Relaxed structures from a DFT study of Fe on Mo's site beside a vacancy of Te in free-standing monolayer 2H-MoTe2

They can include metastable forms and reference structures, such as a clean host or a free molecule. Learned potentials proposed many of the starting structures, and made any amorphous part.

A slab (FeMo35Te71, charge +1, net moment 3 μB), relaxed in HSE06:
107
Lattice="21.0747 0 0 -10.5374 18.2512 0 0 0 20" pbc="T T F"
Te 3.594 2.009 8.132
Te 17.476 2.008 8.114
Te -1.753 5.06 8.109
Te 1.77 5.067 8.103
Te 7.064 2.026 8.198
Te 10.536 2.034 8.218
Te 13.999 2.014 8.173
Te 8.787 5.081 8.197
Te 12.292 5.076 8.201
Te -3.511 8.123 8.176
Te 3.518 8.121 8.183
Te 7.036 8.122 8.195
Te 10.542 8.127 8.237
Te 14.047 8.117 8.188
Te -5.259 11.137 8.241
Te -1.747 11.14 8.188
Te 1.747 11.136 8.192
Te 5.26 11.141 8.235
Te 8.78 11.173 8.205
Te 12.296 11.173 8.206
Te -6.972 14.17 8.162
Te -3.491 14.18 8.209
Te -0.001 14.174 8.222
Te 3.488 14.175 8.205
Te 6.965 14.168 8.163
Te -5.203 17.209 8.205
Te -1.737 17.229 8.198
Te 1.737 17.228 8.205
Te 5.204 17.209 8.202
Te -8.676 17.26 8.227
Te 8.674 17.258 8.216
Te 5.26 5.085 8.268
Te 15.833 5.065 8.302
Te -0.001 8.042 8.301
Te 10.531 14.255 8.294
Mo 14.016 0.011 9.999
Mo 3.658 0.063 10.003
Mo 17.409 0.067 10.002
Te -0.013 1.816 10.004
Mo 15.745 2.916 9.999
Mo 5.305 2.989 10
Mo 12.305 3.043 9.998
Mo 8.782 3.059 9.999
Mo 18.899 3.234 10
Mo 2.129 3.253 10
Mo 0.007 5.874 10
Mo -3.376 6.145 9.999
Mo 3.427 6.131 9.999
Mo 7.061 6.117 9.999
Mo 10.537 6.068 9.999
Mo 14.011 6.124 9.999
Mo -1.817 9.143 9.999
Mo 1.813 9.134 9.999
Mo 5.272 9.088 10
Mo 15.808 9.073 9.999
Mo 8.759 9.156 10
Mo 12.328 9.153 10
Mo -0.001 12.127 9.999
Mo -7.031 12.192 10.002
Mo -3.472 12.161 10
Mo 3.476 12.16 10
Mo 7.027 12.19 10.002
Mo 10.536 12.155 10.003
Mo -8.614 15.208 10.004
Mo -5.258 15.176 10.002
Mo -1.754 15.213 9.999
Mo 1.756 15.205 9.999
Mo 5.249 15.174 10.001
Mo 8.601 15.214 10.004
Fe 10.524 17.384 10.006
Mo -3.47 18.248 10
Mo -0.004 18.242 9.998
Te 5.26 5.085 11.73
Te 15.833 5.065 11.696
Te -0.001 8.042 11.697
Te 10.531 14.255 11.713
Te 7.064 2.026 11.8
Te 10.536 2.034 11.778
Te 13.999 2.014 11.825
Te 8.787 5.08 11.8
Te 12.292 5.076 11.796
Te -3.51 8.123 11.823
Te 3.518 8.121 11.816
Te 7.035 8.121 11.805
Te 10.542 8.126 11.763
Te 14.047 8.116 11.812
Te -5.258 11.136 11.759
Te -1.747 11.14 11.81
Te 1.747 11.135 11.806
Te 5.258 11.14 11.766
Te 8.779 11.172 11.799
Te 12.297 11.171 11.798
Te -6.97 14.169 11.843
Te -3.489 14.179 11.792
Te -0.001 14.174 11.776
Te 3.486 14.175 11.795
Te 6.963 14.167 11.842
Te -5.201 17.209 11.798
Te -1.737 17.229 11.8
Te 1.737 17.228 11.793
Te 5.202 17.21 11.8
Te -8.673 17.26 11.782
Te 8.671 17.258 11.792
Te 3.595 2.011 11.87
Te 17.475 2.01 11.887
Te -1.754 5.061 11.891
Te 1.771 5.068 11.897

A slab (FeMo35Te71, net moment 6 μB), relaxed in HSE06:
107
Lattice="21.0747 0 0 -10.5374 18.2512 0 0 0 20" pbc="T T F"
Te 3.574 2.008 8.149
Te -1.752 5.15 8.077
Te 1.761 5.095 8.115
Te 7.055 2.026 8.211
Te 10.544 2.029 8.212
Te 14.036 2.012 8.203
Te 17.546 1.972 8.219
Te 8.792 5.073 8.209
Te 12.308 5.067 8.215
Te 3.519 8.129 8.191
Te 7.036 8.114 8.203
Te 10.545 8.115 8.227
Te 14.051 8.114 8.201
Te -3.52 8.153 8.186
Te 1.742 11.147 8.196
Te 5.254 11.135 8.225
Te -5.262 11.152 8.224
Te -1.753 11.157 8.196
Te 8.781 11.158 8.212
Te 12.299 11.161 8.211
Te 6.96 14.149 8.177
Te -6.979 14.169 8.172
Te -3.497 14.187 8.214
Te -0.008 14.182 8.215
Te 3.478 14.167 8.212
Te -8.675 17.247 8.218
Te -5.209 17.209 8.193
Te -1.744 17.232 8.205
Te 1.732 17.227 8.214
Te 5.173 17.174 8.156
Te 8.663 17.207 8.223
Te 5.257 5.085 8.256
Te 15.846 5.077 8.264
Te 0.001 8.088 8.281
Te 10.536 14.226 8.268
Mo 3.66 0.041 10.001
Mo 10.527 0 10.001
Te -0.029 1.79 10.003
Mo 5.291 3.009 10
Mo 8.795 3.046 10.001
Mo 12.298 3.03 10.001
Mo 15.773 2.995 10.001
Mo 2.088 3.266 10
Mo 19.017 3.387 10
Mo 0.006 5.96 10
Mo 3.446 6.133 10
Mo 7.049 6.102 10.001
Mo 10.546 6.074 10.001
Mo 14.05 6.107 10.001
Mo -3.421 6.169 10
Mo 1.802 9.149 10.001
Mo 5.273 9.099 10.001
Mo 8.773 9.135 10.001
Mo 12.315 9.136 10.001
Mo 15.801 9.117 10.001
Mo -1.803 9.158 10.001
Mo -0.005 12.148 10.001
Mo 3.478 12.149 10.001
Mo -7.017 12.181 10.001
Mo -3.49 12.166 10.001
Mo 7.011 12.162 10.001
Mo 10.541 12.153 10.001
Mo -8.647 15.186 10.001
Mo -5.262 15.192 10.001
Mo -1.752 15.211 10.001
Mo 1.738 15.198 10.001
Mo 5.23 15.175 10.001
Mo 8.638 15.158 10.001
Fe 10.54 17.342 10.002
Mo 6.836 18.149 10.001
Mo -3.489 18.239 10.001
Mo 3.491 18.227 10.001
Te 5.257 5.085 11.745
Te 15.847 5.077 11.737
Te 0.002 8.087 11.72
Te 10.536 14.226 11.733
Te 7.054 2.027 11.791
Te 10.544 2.029 11.791
Te 14.036 2.012 11.799
Te 17.546 1.973 11.783
Te 8.792 5.073 11.793
Te 12.308 5.067 11.787
Te 3.519 8.128 11.81
Te 7.035 8.114 11.799
Te 10.545 8.116 11.775
Te 14.052 8.114 11.801
Te -3.52 8.152 11.815
Te 1.742 11.147 11.806
Te 5.254 11.135 11.777
Te -5.262 11.152 11.778
Te -1.753 11.157 11.806
Te 8.781 11.158 11.79
Te 12.299 11.161 11.791
Te 6.961 14.149 11.825
Te -6.98 14.169 11.83
Te -3.498 14.187 11.789
Te -0.008 14.182 11.788
Te 3.478 14.167 11.791
Te -8.674 17.246 11.785
Te -5.209 17.209 11.809
Te -1.744 17.232 11.797
Te 1.732 17.228 11.789
Te 5.174 17.174 11.846
Te 8.663 17.207 11.78
Te 3.573 2.008 11.851
Te -1.752 5.15 11.923
Te 1.761 5.095 11.885

A slab (FeMo35Te71, net moment 4 μB), relaxed in HSE06:
107
Lattice="21.0747 0 0 -10.5374 18.2512 0 0 0 20" pbc="T T F"
Te -1.705 5.179 8.107
Te 1.707 5.179 8.107
Te -5.201 17.197 8.134
Te 5.2 17.197 8.134
Te 6.974 2.032 8.222
Te 10.538 2.042 8.21
Te 14.101 2.033 8.222
Te 5.232 5.074 8.211
Te 8.765 5.062 8.224
Te 12.311 5.062 8.224
Te 15.844 5.074 8.212
Te -3.51 8.124 8.219
Te 3.51 8.124 8.219
Te 7.022 8.101 8.204
Te 10.537 8.1 8.216
Te 14.053 8.101 8.204
Te 0.001 8.186 8.206
Te -5.247 11.128 8.208
Te 5.246 11.128 8.209
Te 8.772 11.138 8.216
Te 12.302 11.139 8.216
Te -1.749 11.174 8.203
Te 1.749 11.174 8.203
Te -6.929 14.118 8.16
Te 6.928 14.117 8.16
Te -3.484 14.187 8.219
Te 0 14.207 8.202
Te 3.483 14.186 8.219
Te 8.638 17.15 8.231
Te -8.64 17.151 8.231
Te -1.75 17.254 8.219
Te 1.75 17.254 8.219
Te 3.299 2.08 8.349
Te 17.777 2.08 8.35
Te 10.537 14.205 8.283
Mo 10.537 0.024 10
Te 0 1.341 9.997
Mo 8.763 3.027 10
Mo 12.312 3.028 10
Mo 5.229 3.083 10
Mo 15.846 3.083 10
Mo -1.449 3.421 10
Mo 1.452 3.419 10
Mo -3.455 6.089 10
Mo 3.457 6.089 10
Mo 6.992 6.09 10
Mo 10.538 6.076 10
Mo 14.083 6.09 10
Mo 0.001 6.155 10
Mo 5.274 9.113 10
Mo 8.77 9.11 10
Mo 12.305 9.11 10
Mo 15.801 9.113 10
Mo -1.756 9.162 10
Mo 1.756 9.162 10
Mo -6.988 12.142 10
Mo 6.988 12.141 10
Mo 10.537 12.129 10
Mo -3.498 12.154 10
Mo 0 12.185 10
Mo 3.497 12.154 10
Mo -8.579 15.109 10
Mo 8.578 15.108 10
Mo -5.247 15.191 10
Mo -1.737 15.216 10
Mo 1.736 15.215 10
Mo 5.246 15.19 10
Fe 10.536 16.979 10
Mo -6.837 18.164 10
Mo -3.534 18.238 10
Mo 3.534 18.238 10
Mo 6.836 18.164 10
Te 3.298 2.08 11.651
Te 17.777 2.08 11.65
Te 10.537 14.206 11.716
Te 6.974 2.032 11.778
Te 10.538 2.042 11.791
Te 14.101 2.032 11.778
Te 5.232 5.074 11.789
Te 8.765 5.062 11.776
Te 12.311 5.062 11.776
Te 15.844 5.074 11.788
Te -3.51 8.124 11.781
Te 3.51 8.124 11.781
Te 7.022 8.101 11.796
Te 10.537 8.1 11.784
Te 14.053 8.101 11.796
Te 0 8.186 11.794
Te -5.247 11.128 11.792
Te 5.247 11.128 11.792
Te 8.772 11.139 11.785
Te 12.302 11.139 11.784
Te -1.749 11.174 11.797
Te 1.749 11.174 11.798
Te -6.93 14.118 11.84
Te 6.929 14.118 11.84
Te -3.484 14.187 11.781
Te 0 14.207 11.798
Te 3.483 14.186 11.781
Te -8.64 17.151 11.768
Te 8.638 17.15 11.768
Te -1.75 17.254 11.781
Te 1.75 17.254 11.781
Te -1.704 5.179 11.893
Te 1.707 5.179 11.893
Te -5.201 17.197 11.866
Te 5.2 17.197 11.866

A slab (FeMo35Te71, net moment 2 μB), relaxed in HSE06:
107
Lattice="21.0747 0 0 -10.5374 18.2512 0 0 0 20" pbc="T T F"
Te 3.619 2.019 8.123
Te 17.483 2.005 8.11
Te -1.752 5.052 8.111
Te 1.779 5.059 8.126
Te 7.077 2.021 8.199
Te 10.539 2.03 8.23
Te 14.001 2.012 8.174
Te 8.788 5.082 8.196
Te 12.294 5.076 8.202
Te -3.507 8.119 8.178
Te 3.515 8.133 8.171
Te 7.034 8.124 8.197
Te 10.541 8.13 8.247
Te 14.048 8.118 8.191
Te -1.746 11.136 8.188
Te 1.746 11.139 8.191
Te 5.257 11.14 8.243
Te 8.78 11.18 8.204
Te 12.293 11.179 8.206
Te -6.97 14.177 8.157
Te -3.488 14.178 8.207
Te -0.002 14.171 8.23
Te 3.483 14.172 8.202
Te 6.955 14.165 8.161
Te -5.203 17.214 8.224
Te -1.73 17.222 8.191
Te 1.735 17.222 8.202
Te 5.191 17.205 8.207
Te -8.695 17.287 8.236
Te 8.65 17.256 8.213
Te 5.253 5.086 8.292
Te 15.834 5.06 8.307
Te 0.005 8.039 8.309
Te -5.259 11.141 8.252
Te 10.536 14.275 8.308
Mo 14 0.012 10
Mo 3.643 0.087 10
Mo 17.395 0.07 10.001
Te -0.001 1.768 10
Mo 15.749 2.907 10
Mo 5.317 2.968 9.999
Mo 12.315 3.047 10
Mo 8.785 3.069 10
Mo 2.128 3.207 9.999
Mo 18.907 3.215 10
Mo -0.005 5.871 10
Mo -3.375 6.141 10
Mo 7.077 6.125 10
Mo 10.539 6.062 10.001
Mo 14.009 6.123 10.001
Mo 3.412 6.171 10
Mo -1.815 9.143 10.001
Mo 1.824 9.145 10.001
Mo 5.263 9.083 10.001
Mo 15.811 9.069 10.001
Mo 8.754 9.167 10.002
Mo 12.333 9.159 10.002
Mo -0.002 12.119 10.001
Mo -7.039 12.202 10.002
Mo -3.46 12.163 10.001
Mo 3.467 12.165 10.001
Mo 7.029 12.192 10.002
Mo 10.534 12.16 10.003
Mo -8.592 15.232 10.003
Mo -5.255 15.155 10.001
Mo -1.755 15.214 10
Mo 1.76 15.204 10
Mo 5.238 15.163 10.001
Mo 8.58 15.22 10.003
Fe 10.5 17.306 10.002
Mo -3.436 18.245 10
Mo -0.002 18.224 10
Te 5.253 5.085 11.707
Te 15.835 5.06 11.694
Te 0.005 8.039 11.692
Te 10.536 14.275 11.698
Te 7.076 2.021 11.8
Te 10.539 2.03 11.769
Te 14.002 2.012 11.826
Te 8.788 5.082 11.805
Te 12.294 5.076 11.799
Te -3.507 8.118 11.823
Te 3.515 8.132 11.83
Te 7.033 8.123 11.805
Te 10.541 8.129 11.756
Te 14.049 8.117 11.811
Te -5.259 11.141 11.751
Te -1.746 11.136 11.814
Te 1.745 11.138 11.811
Te 5.256 11.14 11.759
Te 8.78 11.18 11.8
Te 12.293 11.179 11.798
Te -6.969 14.177 11.847
Te -3.487 14.178 11.794
Te -0.002 14.171 11.771
Te 3.482 14.173 11.8
Te 6.954 14.165 11.844
Te -5.203 17.215 11.777
Te -1.731 17.223 11.809
Te 1.735 17.223 11.798
Te 5.19 17.206 11.795
Te -8.693 17.288 11.767
Te 8.649 17.257 11.791
Te 3.619 2.02 11.876
Te 17.483 2.006 11.89
Te -1.751 5.052 11.889
Te 1.779 5.058 11.873

A slab (FeMo35Te71, charge +2, net moment 4 μB), relaxed in HSE06:
107
Lattice="21.0747 0 0 -10.5374 18.2512 0 0 0 20" pbc="T T F"
Te 3.6 2.012 8.132
Te 17.496 2.006 8.112
Te -1.755 5.045 8.091
Te 1.772 5.067 8.118
Te 7.065 2.027 8.207
Te 10.54 2.032 8.193
Te 14.039 2.038 8.244
Te 5.265 5.089 8.247
Te 8.789 5.084 8.209
Te 12.282 5.089 8.206
Te 15.798 5.091 8.194
Te -3.522 8.083 8.222
Te 3.525 8.123 8.189
Te 7.035 8.128 8.196
Te 10.529 8.138 8.209
Te 14.031 8.122 8.197
Te -5.262 11.137 8.212
Te -1.749 11.118 8.198
Te 1.748 11.133 8.197
Te 5.261 11.146 8.217
Te 8.778 11.18 8.203
Te 12.29 11.176 8.211
Te -6.965 14.165 8.157
Te -3.487 14.168 8.214
Te -0.002 14.167 8.206
Te 3.485 14.176 8.213
Te 6.962 14.167 8.153
Te -5.203 17.205 8.19
Te -1.733 17.228 8.208
Te 1.737 17.228 8.203
Te 5.2 17.2 8.18
Te -8.666 17.257 8.219
Te 8.651 17.265 8.226
Te 0.015 8.04 8.264
Te 10.533 14.269 8.283
Mo 10.545 0.013 9.998
Mo 3.671 0.066 9.999
Mo 17.374 0.092 9.999
Te -0.003 1.799 10
Mo 5.299 3.016 9.999
Mo 8.807 3.045 9.998
Mo 12.262 3.06 9.998
Mo 15.853 3.096 9.999
Mo 2.121 3.241 10.001
Mo 18.915 3.274 10.001
Mo -0.019 5.908 10
Mo 17.589 6.004 9.999
Mo 3.449 6.121 9.999
Mo 7.043 6.115 9.999
Mo 10.539 6.11 9.998
Mo 14.06 6.093 9.999
Mo -1.767 9.099 9.999
Mo 1.796 9.117 9.999
Mo 5.276 9.11 9.998
Mo 12.293 9.139 9.998
Mo 15.781 9.107 9.998
Mo 8.771 9.155 9.998
Mo -3.493 12.133 9.998
Mo -0.004 12.133 9.998
Mo 3.489 12.149 9.998
Mo -7.012 12.182 9.998
Mo 7.017 12.19 9.998
Mo 10.529 12.176 9.998
Mo -8.605 15.204 9.998
Mo -5.258 15.181 9.998
Mo -1.739 15.197 9.998
Mo 1.735 15.202 9.998
Mo 5.26 15.188 9.998
Mo 8.594 15.206 9.998
Fe 10.531 17.336 9.997
Mo -3.486 18.238 9.998
Mo 3.502 18.214 9.998
Te 0.015 8.041 11.734
Te 10.533 14.268 11.714
Te 7.066 2.027 11.79
Te 10.54 2.033 11.804
Te 14.038 2.038 11.753
Te 5.266 5.089 11.751
Te 8.789 5.084 11.788
Te 12.281 5.089 11.791
Te 15.797 5.091 11.804
Te -3.523 8.084 11.776
Te 3.526 8.124 11.809
Te 7.036 8.128 11.8
Te 10.529 8.138 11.787
Te 14.03 8.123 11.799
Te -5.263 11.138 11.784
Te -1.75 11.118 11.798
Te 1.748 11.134 11.8
Te 5.262 11.146 11.779
Te 8.777 11.179 11.793
Te 12.29 11.175 11.785
Te -6.965 14.164 11.839
Te -3.488 14.168 11.782
Te -0.002 14.168 11.79
Te 3.485 14.176 11.783
Te 6.962 14.166 11.843
Te -5.202 17.204 11.807
Te -1.733 17.228 11.789
Te 1.737 17.228 11.794
Te 5.2 17.2 11.816
Te -8.666 17.257 11.778
Te 8.65 17.264 11.77
Te 3.602 2.011 11.867
Te 17.493 2.005 11.888
Te -1.755 5.047 11.909
Te 1.772 5.069 11.882

A slab (FeMo35Te71, charge -1, net moment 1 μB), relaxed in r2SCAN+rVV10:
107
Lattice="21.2375 0 0 -10.6187 18.3922 0 0 0 20" pbc="T T F"
Te 3.608 2.027 8.097
Te 17.626 2.026 8.097
Te -1.775 5.109 8.111
Te 1.77 5.109 8.112
Te 7.117 2.04 8.186
Te 10.617 2.045 8.231
Te 14.117 2.039 8.186
Te 8.847 5.12 8.196
Te 12.387 5.12 8.196
Te -3.541 8.201 8.171
Te 3.536 8.201 8.171
Te 7.075 8.184 8.194
Te 10.617 8.191 8.236
Te 14.157 8.184 8.195
Te -5.305 11.243 8.237
Te -1.764 11.24 8.189
Te 1.759 11.24 8.189
Te 5.3 11.243 8.237
Te 8.845 11.261 8.2
Te 12.388 11.261 8.2
Te -7.046 14.3 8.161
Te -3.528 14.304 8.2
Te -0.002 14.298 8.225
Te 3.524 14.303 8.2
Te 7.042 14.3 8.161
Te -8.839 17.407 8.229
Te -5.287 17.372 8.24
Te -1.758 17.363 8.191
Te 1.754 17.363 8.191
Te 5.283 17.371 8.241
Te 8.835 17.406 8.229
Te 5.274 5.107 8.294
Te 15.959 5.107 8.294
Te -0.003 8.121 8.297
Te 10.617 14.357 8.27
Mo 7.14 0.015 10.001
Mo 14.093 0.015 10.001
Mo 3.586 0.111 9.999
Mo 17.647 0.109 9.999
Te -0.003 1.87 9.996
Mo 5.335 2.957 10.001
Mo 15.899 2.956 10.001
Mo 8.836 3.087 10.002
Mo 12.398 3.087 10.002
Mo 2.181 3.261 10
Mo 19.051 3.262 10
Mo -0.002 5.947 10
Mo 10.617 6.115 10.002
Mo -3.423 6.217 10.001
Mo 3.419 6.216 10.001
Mo 7.114 6.165 10.002
Mo 14.119 6.165 10.002
Mo -1.831 9.226 10.002
Mo 1.826 9.226 10.002
Mo 5.298 9.168 10.002
Mo 8.818 9.227 10.002
Mo 12.415 9.228 10.002
Mo 15.934 9.168 10.002
Mo -0.003 12.233 10.002
Mo -7.093 12.296 10.001
Mo -3.502 12.273 10.002
Mo 3.497 12.272 10.002
Mo 7.088 12.296 10.001
Mo 10.616 12.252 10
Mo -8.718 15.341 9.999
Mo -5.309 15.285 10.001
Mo -1.779 15.338 10.002
Mo 1.775 15.338 10.002
Mo 5.304 15.284 10.001
Mo 8.714 15.34 9.999
Fe 10.617 17.779 9.997
Mo -0.002 18.361 10.002
Te 5.274 5.106 11.708
Te 15.959 5.106 11.708
Te -0.003 8.12 11.706
Te 10.617 14.358 11.729
Te 7.115 2.04 11.817
Te 10.617 2.045 11.774
Te 14.118 2.039 11.818
Te 8.846 5.12 11.808
Te 12.387 5.12 11.808
Te -3.541 8.2 11.832
Te 3.536 8.2 11.832
Te 7.076 8.184 11.809
Te 10.616 8.191 11.767
Te 14.157 8.184 11.809
Te -5.306 11.244 11.767
Te -1.764 11.24 11.816
Te 1.759 11.239 11.815
Te 5.301 11.243 11.767
Te 8.845 11.262 11.802
Te 12.387 11.262 11.802
Te -7.048 14.302 11.84
Te -3.529 14.304 11.803
Te -0.002 14.298 11.779
Te 3.525 14.304 11.803
Te 7.043 14.301 11.84
Te -8.841 17.408 11.768
Te -5.289 17.372 11.761
Te -1.759 17.364 11.813
Te 1.755 17.363 11.813
Te 5.285 17.371 11.761
Te 8.838 17.408 11.768
Te 3.606 2.026 11.904
Te 17.627 2.025 11.904
Te -1.775 5.108 11.89
Te 1.77 5.108 11.889

A slab (FeMo35Te71, charge -1, net moment 3 μB), relaxed in r2SCAN+rVV10:
107
Lattice="21.2375 0 0 -10.6187 18.3922 0 0 0 20" pbc="T T F"
Te 3.596 2.023 8.112
Te 17.639 2.021 8.115
Te -1.775 5.123 8.112
Te 1.771 5.121 8.114
Te 7.106 2.041 8.188
Te 10.617 2.047 8.222
Te 14.128 2.041 8.189
Te 8.846 5.118 8.195
Te 12.388 5.118 8.195
Te -3.542 8.205 8.171
Te 3.537 8.204 8.171
Te 7.075 8.182 8.193
Te 10.617 8.188 8.23
Te 14.158 8.182 8.193
Te -5.304 11.244 8.229
Te -1.764 11.243 8.186
Te 1.759 11.243 8.187
Te 5.299 11.242 8.23
Te 8.844 11.257 8.196
Te 12.389 11.257 8.196
Te -7.043 14.294 8.154
Te -3.527 14.304 8.197
Te -0.002 14.301 8.218
Te 3.522 14.304 8.198
Te 7.037 14.292 8.155
Te -8.841 17.394 8.221
Te -5.292 17.365 8.228
Te -1.761 17.367 8.191
Te 1.757 17.367 8.191
Te 5.285 17.363 8.227
Te 8.833 17.391 8.221
Te 5.275 5.112 8.281
Te 15.96 5.112 8.281
Te -0.002 8.131 8.288
Te 10.616 14.351 8.27
Mo 7.123 0.01 9.998
Mo 14.111 0.009 9.998
Mo 3.584 0.08 9.997
Mo 17.645 0.073 9.998
Te -0.002 1.847 9.994
Mo 5.327 2.976 9.998
Mo 15.907 2.977 9.999
Mo 8.839 3.083 9.999
Mo 12.395 3.082 9.999
Mo 2.147 3.268 9.999
Mo 19.086 3.276 10
Mo -0.002 5.969 10
Mo 10.617 6.116 9.999
Mo -3.436 6.22 10
Mo 3.432 6.219 9.999
Mo 7.108 6.161 9.999
Mo 14.126 6.161 9.999
Mo -1.827 9.229 9.999
Mo 1.823 9.229 9.999
Mo 5.299 9.173 9.999
Mo 8.82 9.223 9.998
Mo 12.413 9.223 9.998
Mo 15.933 9.174 9.999
Mo -0.002 12.24 9.999
Mo 10.617 12.244 9.996
Mo -7.09 12.292 9.997
Mo -3.505 12.273 9.998
Mo 3.5 12.272 9.999
Mo 7.085 12.291 9.997
Mo -8.709 15.331 9.995
Mo -5.308 15.287 9.997
Mo -1.777 15.338 9.998
Mo 1.772 15.338 9.998
Mo 5.303 15.286 9.998
Mo 8.704 15.328 9.996
Fe 10.614 17.727 9.994
Mo -0.002 18.371 9.998
Te 5.275 5.112 11.717
Te 15.959 5.112 11.717
Te -0.002 8.132 11.711
Te 10.617 14.352 11.721
Te 7.106 2.041 11.809
Te 10.617 2.046 11.776
Te 14.128 2.041 11.809
Te 8.846 5.118 11.803
Te 12.388 5.118 11.803
Te -3.542 8.206 11.828
Te 3.537 8.205 11.828
Te 7.076 8.183 11.804
Te 10.617 8.189 11.766
Te 14.157 8.183 11.804
Te -5.305 11.244 11.766
Te -1.764 11.244 11.811
Te 1.759 11.243 11.811
Te 5.3 11.243 11.767
Te 8.844 11.258 11.798
Te 12.389 11.258 11.798
Te -7.044 14.295 11.838
Te -3.528 14.305 11.798
Te -0.003 14.302 11.778
Te 3.523 14.304 11.798
Te 7.039 14.294 11.839
Te -8.843 17.395 11.769
Te -5.293 17.365 11.766
Te -1.762 17.367 11.805
Te 1.757 17.367 11.805
Te 5.286 17.363 11.769
Te 8.837 17.393 11.771
Te 3.595 2.022 11.884
Te 17.639 2.02 11.883
Te -1.776 5.124 11.888
Te 1.772 5.12 11.885

A slab (FeMo35Te71, charge -1, net moment 1 μB), relaxed in r2SCAN+rVV10:
107
Lattice="21.2375 0 0 -10.6187 18.3922 0 0 0 20" pbc="T T F"
Te 3.635 2.04 8.105
Te 17.599 2.037 8.108
Te -1.785 5.075 8.14
Te 1.782 5.071 8.143
Te 7.12 2.044 8.201
Te 10.616 2.048 8.217
Te 14.113 2.044 8.202
Te 8.852 5.128 8.196
Te 12.382 5.128 8.197
Te -3.541 8.189 8.176
Te 3.536 8.187 8.176
Te 7.081 8.196 8.196
Te 10.617 8.206 8.228
Te 14.152 8.196 8.196
Te -5.302 11.241 8.228
Te -1.762 11.225 8.19
Te 1.757 11.224 8.19
Te 5.297 11.24 8.227
Te 8.848 11.282 8.202
Te 12.385 11.282 8.202
Te -7.025 14.296 8.153
Te -3.518 14.295 8.204
Te -0.003 14.287 8.214
Te 3.512 14.294 8.204
Te 7.02 14.295 8.153
Te -8.762 17.434 8.242
Te -5.251 17.359 8.213
Te -1.749 17.361 8.19
Te 1.743 17.36 8.19
Te 5.242 17.356 8.209
Te 8.753 17.432 8.244
Te 5.295 5.124 8.267
Te 15.94 5.124 8.268
Te -0.002 8.101 8.279
Te 10.617 14.407 8.291
Mo 3.678 0.115 10
Mo 17.547 0.106 10
Te -0.003 1.669 10
Mo 5.338 3.009 10
Mo 15.896 3.009 10
Mo 8.855 3.091 10
Mo 12.378 3.09 10
Mo 2.12 3.162 10
Mo 19.113 3.171 10
Mo -0.001 5.951 9.999
Mo 10.617 6.136 9.999
Mo -3.46 6.196 9.999
Mo 3.458 6.194 9.999
Mo 7.113 6.17 9.999
Mo 14.121 6.17 9.999
Mo -1.816 9.204 9.999
Mo 1.812 9.204 9.999
Mo 5.298 9.175 9.999
Mo 8.827 9.243 10
Mo 12.407 9.243 10
Mo 15.935 9.176 9.999
Mo -0.003 12.231 9.999
Mo -7.081 12.3 10
Mo -3.504 12.26 9.999
Mo 3.499 12.258 9.999
Mo 7.075 12.299 10
Mo 10.617 12.284 10
Mo -5.298 15.29 10
Mo -1.764 15.331 10
Mo 1.757 15.33 10
Mo 5.292 15.29 10
Mo -8.662 15.358 10.001
Mo 8.658 15.355 10.001
Fe 10.616 17.375 10.001
Mo -3.478 18.387 10
Mo -0.003 18.373 10
Mo 3.472 18.385 10
Te 5.294 5.125 11.732
Te 15.941 5.124 11.731
Te -0.002 8.102 11.719
Te 10.617 14.407 11.71
Te 7.12 2.045 11.798
Te 10.616 2.048 11.783
Te 14.113 2.044 11.798
Te 8.852 5.129 11.802
Te 12.382 5.128 11.802
Te -3.54 8.189 11.822
Te 3.536 8.187 11.822
Te 7.081 8.196 11.802
Te 10.617 8.206 11.771
Te 14.152 8.195 11.802
Te -5.301 11.24 11.772
Te -1.762 11.224 11.808
Te 1.756 11.224 11.808
Te 5.296 11.239 11.772
Te 8.847 11.282 11.798
Te 12.385 11.282 11.798
Te -7.025 14.295 11.848
Te -3.517 14.295 11.796
Te -0.003 14.287 11.785
Te 3.511 14.294 11.795
Te 7.02 14.294 11.848
Te -8.761 17.435 11.76
Te -5.251 17.359 11.788
Te -1.749 17.361 11.81
Te 1.742 17.36 11.81
Te 5.242 17.356 11.791
Te 8.753 17.432 11.758
Te 3.635 2.04 11.895
Te 17.599 2.038 11.892
Te -1.785 5.076 11.859
Te 1.782 5.071 11.856
